DFT results

compound, symmetry, method, remark, result
Mg2SnGeO6, R3, DFT (PBEsol), -, frequency of the lowest Γ-point optical mode (negative values denote imaginary frequencies) 168.9 cm-1
Si2Ge3C, Cm, DFT (PBEsol), without LO-TO splitting, highest Γ-point phonon frequency 716 cm-1